Calculated properties

Crystal; Case; Theory; Remark; Result
4H-SiC substrate with its polar faces covered by nitrided SiO2; "interstitial H (charge 0; spin moment 1 μB; 1.5 Å into the amorphous SiO2 from the interface at the Si face (0001) of 4H-SiC; nearest its centre are H at 0.0 Å, C at 1.1 Å and H at 1.7 Å) in a stack"; PBEsol on HSE06 geometries; "atoms' shifts narrowly missed their lab check; one small model of the interface; includes a wider rearrangement of the stack; atoms move off their sites"; "initial-state N 1s BE with the defect minus that without it, for one atom 3.7 Å from the defect center -0.53 eV; initial-state C 1s BE with the defect minus that without it, for one atom 3.9 Å from the defect center 0.07 eV; initial-state O 1s BE with the defect minus that without it, for one atom 3.9 Å from the defect center 0.01 eV"
gaseous InCl3(OMe2); name: trichloro(dimethyl ether)indium; CCSD(T)//ωB97X-D3(BJ); not checked against measurements; "vertical IE 11.21 eV; first adiabatic ionization energy 10.21 eV; vertical electron affinity EA_v 0.18 eV; electron affinity (adiabatic) 1.46 eV; vertical detachment energy (VDE) of the anion 2.70 eV"
a Ga vacancy near the interface of pseudomorphic In0.5Ga0.5As on InP(001); 2.3 Å into the In0.5Ga0.5As from interface 1, at a site bonded to 4 As; HSE06; "one site in one model; one charge is only metastable; the defect moves or rebonds away from this site; not converged with the cell's size; this method missed its lab check; includes rebonding"; "vertical trap level above EV of In0.5Ga0.5As, charge state 0 → -1 0.99 eV; reorganization energy in the final charge state, q = 0 → -1 0.26 eV; vertical trap level above EV of In0.5Ga0.5As, charge state -1 → 0 0.20 eV; reorganization energy in the final charge state, q = -1 → 0 0.53 eV; ΔQ (0/-1) 10.3 amu^½ Å"
bimolecular oxidative-addition reaction between Co(CH2CHCH2)(CO)2(g) and HI(g) producing CoH(CH2CHCH2)I(CO)2(g); -; ωB97M-V//ωB97X-D3(BJ); "this method missed its lab check on transition metals' reaction enthalpies; a species has a lower, rearranged form; the path may end in a higher isomer of the product"; "enthalpy of reaction at 298 K -74.1 kJ/mol; ΔrG(100 °C, 1 bar) -14.8 kJ/mol; ΔrG(200 °C, 1 bar) 1.2 kJ/mol; ΔrG(300 °C, 1 bar) 17.1 kJ/mol; ΔrG(400 °C, 1 bar) 33.0 kJ/mol"
Al2O3 on (0001) GaN; "O atom (bonded to 1 H at 0.98 Å, 2 Al at 1.97 to 2.08 Å and 1 Ga at 1.98 Å; bonded to the added H; 0.8 Å into the amorphous Al2O3 from the interface at the Ga face (0001) of GaN) at an O vacancy with added 2 H (charge +2; 0.9 Å into the amorphous Al2O3 from the interface at the Ga face (0001) of GaN) in a stack"; PBEsol ΔSCF on HSE06 geometries; "atoms' shifts narrowly missed their lab check; one small model of the interface; the glass has partly ordered"; "O 1s binding energy shift relative to the average inside the defect-free amorphous Al2O3 2.24 eV; ΔE_init(O 1s) relative to the mean binding energy inside defect-free a-Al2O3 2.49 eV; core-hole screening part of the oxygen 1s XPS peak shift from the mean position inside the defect-free amorphous Al2O3 layer -0.25 eV"
GaN(10-10), with one NH2 on each top Ga and one H on each top N; "Cl atom (bonded to Hf; one of 2 alike) of intact adsorbed HfCl4, coverage 1.01 per nm²"; HSE06 ΔSCF on r2SCAN+rVV10 geometries; not checked against measurements; Cl 2p3/2 binding energy shift relative to Cl bonded to Hf in gas-phase HfCl4 -3.63 eV
reaction Ru(chd)(CO)3* → Ru(chd)(CO)2* + CO* on Ru(10-15) precovered with 5.9 CO per nm²; 1.69 nm² cell, chd: 1,3-cyclohexadiene; r2SCAN+rVV10//rev-vdW-DF2; the same calculation in rev-vdW-DF2 missed its lab check on clean surfaces' barriers; activation energy from the adsorbed reactant 0.12 eV
amorphous In2O3 (a-In2O3); "O atom (bonded to 3 In; 3.88 Å from the defect) at an O vacancy holding two H (charge +2; as one H on metal and a hydroxyl; the missing O was bonded to 4 In; nearest metals In at 2.0 Å, In at 2.3 Å, In at 2.4 Å, In at 2.9 Å and In at 4.0 Å)"; HSE06 on r2SCAN geometries; "such values missed their lab check; a learned potential made the glass"; nuclear quadrupole coupling constant C_Q of ¹⁷O 5.57 MHz